DFT results

[PET-OMAD-S (machine-learned potential)] ordered PbS₀.₅Te₀.₅ in R3̄m: wavenumber of the lowest-lying optical phonon at the Brillouin zone centre (negative if imaginary) = 33.36 1/cm
[PBEsol+DMFT] HfNbRuZn in I4/mmm: largest long-lived d-shell local moment in the paramagnetic state = 0.187 μB, largest instantaneous d-shell moment m_inst = 1.777 μB, quasiparticle mass renormalization = 1.143